Calculated properties

[r2SCAN+rVV10] Si(100)-(2×1), with one NH2 and one H on each dimer, and every NH2 on the same side of the row, band of the bend of SiH bonded to three Si (4 modes per cell) at the reacting site after the step N-H* + MoO2Cl2 → N-MoO2Cl* + HCl, 1.2 nm² cell (remark: the product may have lower forms): harmonic band position averaged over modes with intensities as weights = 614 cm⁻¹, harmonic freq. (deuterated, H → D) = 455 cm⁻¹
[PBEsol at r2SCAN's lattice] α-quartz SiO₂, (Cuᵢ + B_{Si}) complex, charge +1, C1 symmetry, local vibrational mode: the highest of 3 (remark: its lab check passed, but had no case like this; may lie within the host's longitudinal optical band): harmonic vibrational frequency = 1238 cm⁻¹